DFT results

- CaGa4O7 in C2/c: r2SCAN meta-GGA calculated band gap 3.33 eV